intermetallic YCd$_{3}$ (space group Fm$\bar{3}$m) / optB88-vdW / lowest optical phonon at the zone centre (negative if imaginary): 95.98 cm⁻¹
SiGeO2S2 (space group Cmmm) / PBE+D3 (remark: doubtful: it includes the strain energy of another functional's geometry) / energy of formation: -0.8 eV/atom
Mg$_{3}$S$_{2}$Se (space group P$\bar{6}$m2) / GGA-PBEsol / theoretical band gap: 1.9 eV
InAlCO (space group P3m1), +2.4% biaxial strain in the (0001) plane / PET-OMAD-S (machine-learned potential) / volume: 14 Å³/atom
B1 common salt / GW (G0W0 from PBE) / theoretical smallest direct gap: 8.210 eV; vs experiment: band gap 8.5 eV (NaCl type)
ordered Ba$_{0.5}$Sr$_{0.5}$ZrO$_{3}$ (space group Amm2) / GGA-PBEsol / mean electron mass: 0.51 m_e
ordered Si$_{2.5}$Ge$_{0.5}$C$_{2}$ (space group R3m) / GGA-PBE (remark: doubtful) / density of states within about 0.2 eV of the Fermi level: 0.150 states/eV per atom
ordered Al$_{0.5}$In$_{0.5}$N (space group R$\bar{3}$m) / TPSS / mean electron mass: 0.17 m_e
manganese platinum nitride (Mn$_{3}$PtN) (space group R$\bar{3}$m), at 16 GPa / GGA-PBEsol / density of states within about 0.4 eV of the Fermi level: 1.169 states/eV per atom / largest spin moment on one atom: 1.098 μB
tetragonal CsCuVN2 (space group P-4m2), lattice fixed to that of RbCuVN2 / DFT-LDA (remark: doubtful) / largest spin moment on one atom: 0.295 μB
manganese telluride (Mn$_{2}$Te$_{3}$) (space group R$\bar{3}$c) / HSE / net moment: 0.0 μB/atom
B2 AgMg, at 8 GPa / PBE+D3 / theoretical band gap: 0.0 eV; vs experiment: AgMg (Pm-3m) at ambient pressure: band gap 0 eV (metallic, no gap)